Task: estimate the DFT (r2SCAN) result for Sc₅SiS₄ (I4/m, no. 87).
Answer: frequency of the highest optical mode at q = 0 neglecting LO–TO splitting 390 cm⁻¹

Task: estimate the DFT (r2SCAN) result for Ti₂Ni₃P₃ (Pnma, no. 62).
Answer: frequency of the highest optical mode at q = 0 neglecting LO–TO splitting 471 cm⁻¹, minimum optical vibrational frequency 91 cm⁻¹ and root-mean-square vibrational frequency 274.2 cm⁻¹

Task: estimate the DFT (r2SCAN) result for Sc₂WC₂ (C2/c, no. 15).
Answer: frequency of the highest optical mode at q = 0 neglecting LO–TO splitting 740 cm⁻¹, minimum optical vibrational frequency 145 cm⁻¹ and root-mean-square vibrational frequency 411 cm⁻¹

Q: What does DFT (r2SCAN) give for GaPO₄ (I4̄, no. 82)?
A: The frequency of the highest optical mode at q = 0 neglecting LO–TO splitting is 1065 cm⁻¹, the frequency of the most intense Raman mode in the 120–400 cm⁻¹ range is 348 cm⁻¹, the dS/dΩ of the strongest Raman line within 120–400 cm⁻¹ is 32.2 10⁻⁹ per cm and steradian, the peak area of the strongest Raman mode in the 120–400 cm⁻¹ region normalized to the area of the entire spectrum is 20 % and the total Raman dS/dΩ (non-LO modes, 120–400 cm⁻¹) is 54.3 10⁻⁹ per cm and steradian.